1. Mo4YZr (F-43m), neutral Mo-site vacancy (V_Mo), supercell of 24 atoms: r2SCAN+D3(BJ)-ATM density of states within about 0.4 eV of the Fermi level 0.950 states/eV per atom
2. Ir5P2Y2 (P4/mmm), neutral Ir-site vacancy (V_Ir) (12-fold site), supercell of 36 atoms: HLE17 density of states within about 0.4 eV of the Fermi level 0.433 states/eV per atom
3. Au12InPd3 (P4/mmm): DFT-PBEsol density of states within about 0.4 eV of the Fermi level 0.317 states/eV per atom
4. FeScZr2 (P4mm): HISS density of states within about 0.4 eV of the Fermi level 0.515 states/eV per atom
5. Pt4Rh (R-3m), Ir at the Pt position (Ir_Pt) (next to 12 Pt), 1 out of 28: HSE12s density of states within about 0.4 eV of the Fermi level 1.100 states/eV per atom
6. Al6CoIrNi4 (Fmm2): mTASK (remark: doubtful: the run may have ended in a false, metastable or unconverged electronic or spin state) density of states within about 0.4 eV of the Fermi level 0.423 states/eV per atom
7. L12 Al3Ti, Ni at the Ti position (Ni_Ti), 25% Ni substitution: MS2 density of states within about 0.4 eV of the Fermi level 0.414 states/eV per atom
8. AgCoCu5 (I4mm), neutral Cu-site vacancy (V_Cu) (site 5 of 5), supercell of 35 atoms: DFT-PBEsol density of states within about 0.4 eV of the Fermi level 0.569 states/eV per atom, spin polarisation near the Fermi level -49.72 %, net spin moment of the cell 8.56 μB, largest spin moment on one atom 1.698 μB
9. As2CaCu6 (P4/mmm), neutral Cu-site vacancy (V_Cu) (14-fold site), supercell of 36 atoms: DFT-r2SCAN density of states within about 0.4 eV of the Fermi level 0.323 states/eV per atom
10. CaIrB (C2/m): TASK density of states within about 0.4 eV of the Fermi level 0.229 states/eV per atom
11. IrNi3Y2 (R-3m): MS-PBEl density of states within about 0.4 eV of the Fermi level 0.806 states/eV per atom
12. AgAu2Pd6 (C2/m), neutral Au-site vacancy (V_Au), supercell of 36 atoms: HSEsol density of states within about 0.4 eV of the Fermi level 0.718 states/eV per atom
13. AgGe4Pt3Y2 (P-4m2), neutral Y on the Pt site (Y_Pt) (5-fold site), supercell of 30 atoms: rMS-RPBEl density of states within about 0.4 eV of the Fermi level 0.391 states/eV per atom
14. Co3Mo2Ru3 (P-6m2), Cr at the Mo position (Cr_Mo) (site 2 of 2), 1 out of 6: DFT-r2SCAN density of states within about 0.4 eV of the Fermi level 0.875 states/eV per atom
15. P3Ti4 (I-43d), neutral P-site vacancy (V_P), supercell of 28 atoms: DFT-HSE06 density of states within about 0.4 eV of the Fermi level 0.428 states/eV per atom
16. HfNb2Sb (Cmcm), Sn substituting for Sb, 5.56% Sn: DFT-r2SCAN density of states within about 0.4 eV of the Fermi level 0.669 states/eV per atom
17. D019 Ti3In (P63/mmc): DFT (LDA) (remark: doubtful: the average over energy may be far from the value at the Fermi level itself, and can even change the other way) density of states within about 0.4 eV of the Fermi level 1.302 states/eV per atom
18. CaGe2NiSn (Fmm2): DFT-r2SCAN density of states within about 0.4 eV of the Fermi level 0.352 states/eV per atom
19. NbNiGe (Pnma): DFT-PBEsol density of states within about 0.4 eV of the Fermi level 0.617 states/eV per atom
20. Mo2S8TaV (Pmm2): DFT-PBEsol density of states within about 0.4 eV of the Fermi level 0.513 states/eV per atom
21. CoNi2Si10Ti2 (R-3m), neutral Si-site vacancy (V_Si) (next to 1 Co, 3 Ni and 6 Si), supercell of 45 atoms: vdW-DF-cx density of states within about 0.4 eV of the Fermi level 0.350 states/eV per atom
22. In11Sr3 (C2/m): rMS-RPBEl density of states within about 0.4 eV of the Fermi level 0.372 states/eV per atom
23. Rh3Ni (Pmmm), neutral Ni-on-Rh antisite (next to 2 Ni and 10 Rh), 32-atom cell: DFT (LDA) density of states within about 0.4 eV of the Fermi level 1.661 states/eV per atom, spin polarisation near the Fermi level -0.77 %, net spin moment of the cell 0.911 μB, largest spin moment on one atom 0.091 μB
24. BiFeO4 (Cmmm), neutral Fe-site vacancy (V_Fe), supercell of 24 atoms: DFT-PBEsol density of states within about 0.4 eV of the Fermi level 0.307 states/eV per atom, spin polarisation near the Fermi level -20.51 %, net spin moment of the cell 9.612 μB, largest spin moment on one atom 2.866 μB
25. ScAl2Si (P4/mmm), In substituting for Al, 1 in 16: DFT-PBEsol density of states within about 0.4 eV of the Fermi level 0.401 states/eV per atom
26. Zr6PtSb2 (P31m), Bi substituting for Sb, 1 in 12: SCAN+rVV10 density of states within about 0.4 eV of the Fermi level 0.687 states/eV per atom
27. Ge2Ir2La (P4/nmm), neutral Ge-site vacancy (V_Ge) (4-fold site), supercell of 30 atoms: EV93 density of states within about 0.4 eV of the Fermi level 0.554 states/eV per atom
28. ordered HfTa0.5Nb0.5C2 (I4/mmm), neutral Hf-site vacancy (V_Hf), supercell of 32 atoms: rVV10 density of states within about 0.4 eV of the Fermi level 0.285 states/eV per atom
29. CaLa4MgS6 (P2/m): MS-PBEl density of states within about 0.4 eV of the Fermi level 0.341 states/eV per atom
30. CaPt3Sc2 (P4/mmm), Cd at the Ca position (Cd_Ca), 1 out of 4: DFT-PBEsol density of states within about 0.4 eV of the Fermi level 0.478 states/eV per atom
31. Al7CoNi3Rh3 (P1), neutral Co on the Ni site (Co_Ni) (next to 8 Al, 2 Co and 4 Rh), supercell of 28 atoms: DFT-r2SCAN density of states within about 0.4 eV of the Fermi level 0.453 states/eV per atom
32. Sn3TeSe8 (R-3m): DFT (LDA) density of states within about 0.4 eV of the Fermi level 0.197 states/eV per atom